DFT results

With WC, we obtain for a (110)-oriented surface of cubic MnAu2Zn (space group Fm-3m) (t_film = 4.4 Å) a net magnetization of 1.12 μ_B/atom. With MACE-MPA-0 (machine-learned potential), we obtain for substitutional arsenic on the selenium site (next to 3 Cu and 1 Ge) in orthorhombic copper germanium selenide (1/15 substitution) an energy of substitution of 0.77 eV.